Calculated properties

Formula  Space group  System  Functional  Remark  Result
alumina (Al2O3)  R-3c  corundum structure, (01-12)[01-1-1] shear, all other stress components relaxed  r2SCAN meta-GGA  -  frequency of the softest non-translational phonon mode in a small supercell under 24.5% shear strain (negative values denote imaginary modes) 5.12 THz
anatase TiO2  I41/amd  Fe on Ti's site, in its lowest form at each charge  HSE06 hybrid DFT  not checked against measurements  defect relaxation volume for q = 0 -1.2 Å³
otherwise clean germanium(001)-2×1 with one arsenic atom bonded to the first atom as its dimer partner  -  reaction H* + H* → H2(g) (recombinative desorption) at neighbouring atoms of two dimers in one row (Ge-H and Ge-H), surface cell area 2.56 nm²  transition-state theory on rev-vdW-DF2//r2SCAN+rVV10  r2SCAN+rVV10 missed its lab check on barriers  log10 of the rate constant in s⁻¹ at 300 °C 2.3; log10 of the rate constant in s⁻¹ at 400 °C 3.9; log10 of the rate constant in s⁻¹ at 500 °C 5.2
vacant O site near the boundary between non-crystalline SiO2 and non-crystalline InGaZnO4 (model 2)  -  6.6 Å into the amorphous InGaZnO4 from interface 1, total charge +2, reaction: H in the O vacancy + H on a nearby anion → the vacancy + H2  HISS  one path at one site in one model; the end is hardly a minimum; the reactants have a lower arrangement; not checked against measurements  ΔE_rxn 1.61 eV
Si(100)-(2×1):F with F–Si–Si–F dimers  -  surface Si atom (bonded to F and 3 Si, and to N of the adsorbate; 1.2 Å below the adsorbate-free surface's top heavy atom) beside intact adsorbed pyridine, surface coverage 0.85 nm⁻²  HSE06 ΔSCF on r2SCAN+rVV10 geometries  at best metastable, as a reacted form is lower  Si 2p3/2 core ionization energy (relative to the vacuum level of the surface with no adsorbate, calibrated using one experimental peak) 107.20 eV; Si 2p3/2 BE shift from the substrate signal 1.48 eV
Si0.5Ge0.5(100)-(2×1) with the single dangling bond of every dimer atom passivated by H  -  band of the rock of CH3 bonded to Si (the highest in wavenumber of 3 such; 3 modes per cell) at the reacting site after the step Si-H* + SiMe3(NMe2) → Si-SiMe3* + HNMe2, 1.2 nm² supercell  r2SCAN+rVV10  one random arrangement of the alloy; the product may have lower forms  lowest harmonic frequency in the band 846 cm-1; position of the band's highest-lying mode in the harmonic approximation 854 cm-1
OH-terminated m-HfO2(-111) (terminal OH: 2.3 nm⁻², bridging OH: 2.3 nm⁻²)  -  N atom (in C10H31N5Ta; bonded to H, 2 C and Ta; donating an H bond to O) of reacted Ta(NMe2)5 (turned into C10H31N5Ta (with H from the slab, on Hf and O)), surface coverage 0.76 nm⁻²  PBEsol ΔSCF on r2SCAN+rVV10 geometries  its lab check passed, but had no case like this; other products may be lower  N 1s core ionization energy (relative to the vacuum level of the surface with no adsorbate, calibrated using one experimental peak) 404.61 eV
bare copper(111)  -  reaction RuCp2 → C10H9Ru* + H* (by C-H scission; RuCp2 = bis(cyclopentadienyl)ruthenium) at a full inhibitor layer of aniline (bound by aniline → C6H6N* + ½ H2; 5.4 per nm²), less one molecule per cell,, surface cell area 1.48 nm², p = 10 Pa  transition-state theory on optB88-vdW//r2SCAN+rVV10  not checked against measurements; a higher saddle may lie on the way; with estimated vibrations  Arrhenius parameter E_a for the rate constant from the adsorbed state at 250 °C 3.55 eV; log k (base 10, k in s⁻¹) for the surface reaction from the adsorbed state at 250 °C -21.5; lg(k_rev/s⁻¹), T = 250 °C 4.5; log10 of the reactive sticking probability at 250 °C -31.7
the gas-phase dissociative ionization e⁻ + Hf(MeCp)2Me(OMe) → Hf(MeCp)2(OMe) + CH3⁺ + 2 e⁻  -  -  r2SCAN-D4//ωB97X-D3(BJ)  not checked against measurements  thermochemical threshold at 0 K 12.72 eV
gaseous SiH3(NMe2)⁺  -  doublet, cation of: (dimethylamino)silane  ωB97X-D3(BJ)  -  r(Si-H) (center to ligand) 1.476 angstrom; distance between the silicon and nitrogen atoms 1.838 angstrom; smallest hydrogen–silicon–hydrogen angle 114 deg; largest angle subtended at Si by two H atoms 115 deg; minimum bond angle θ(H–Si–N) 103 deg; largest angle subtended at Si by H and N 105 deg
gas-phase dissociative ionization e⁻ + GaH3(PMe3) → GaH2(PMe3) + H⁺ + 2 e⁻  -  -  r2SCAN-D4//ωB97X-D3(BJ)  not checked against measurements  thermochemical threshold at 0 K 16.93 eV
bare (100) face of TiN  -  reaction WF6 → WF6* (between the inhibitors) at a full inhibitor layer of aniline (bound by aniline → C6H6N* + ½ H2; 4.5 per nm²), less one molecule per cell,, surface cell area 1.78 nm², p = 10 Pa  transition-state theory on optB88-vdW//r2SCAN+rVV10  not checked against measurements; from a constrained structure, not a true saddle; the adsorbed precursor is ionized, so this holds only at about one per cell; the top may be a constrained point on the way into the layer; with estimated vibrations  base-10 logarithm of the per-site net rate in s⁻¹ at 250 °C, assuming no competing reactions 4.0; base-10 logarithm of the per-site net rate in s⁻¹ at 400 °C, assuming no competing reactions 3.2; base-10 logarithm of the per-site net rate in s⁻¹ at 550 °C, assuming no competing reactions 0.6